First-principles data

With r2SCAN meta-GGA, we obtain for AlCuF7Ga in P-1 a smallest direct gap of the r2SCAN band structure underlying the model of 2.05 eV.

Calculations on Al3N5Zn3 in R3m with r2SCAN meta-GGA yield a smallest direct gap of the r2SCAN band structure underlying the model of 1.15 eV.

Calculations on ClGaTe in Pnnm with r2SCAN meta-GGA yield a smallest direct gap of the r2SCAN band structure underlying the model of 2.73 eV.